Computed values

Crystal & Space group & System & Functional & Result \\
\hline
CdZn5MgSe7 & Cm, No. 8 & - & MACE-MPA-0 (machine-learned potential) & volume 25.0 Å³/atom \\
Au2H2SeS & Cm & - & DSH & calculated band gap 3.12 eV \\
BeMgGe2As2P2 & C2, No. 5 & - & PBEsol+D3 & hole mass (harmonic mean over directions) 0.229 m_e; energy of mixing from MgBeGe2P4 and MgBeGe2As4 in the I-4 structure 3.365 meV/atom \\
In2Zn & I4/mcm, No. 140 & - & PET-OMat-S (machine-learned potential) & lowest optical phonon at the zone centre (negative if imaginary) 20.89 cm⁻¹ \\
Ga2S2Te & Cc, No. 9 & ε = +3% along [100], all other strain components zero & evGW0@PBEsol & calculated band gap 2.95 eV \\
ZnTl2GeS4 & I-42m, No. 121 & - & hybrid DFT (HSE06) & formation energy -0.54 eV/atom \\
MgGeSe2 & P-3m1, No. 164 & - & hybrid DFT (HSE06) & calculated smallest direct gap 1.373 eV \\
Zn4CdMgTe6 & P3m1, No. 156 & - & SevenNet-0 (machine-learned potential) & elastic constant C44 11.62 GPa; Poisson's ratio (Hill average) 0.346; longitudinal speed of sound in a polycrystal 3.382 km/s; transverse speed of sound in a polycrystal 1.639 km/s; elastic Debye temperature 173.8 K \\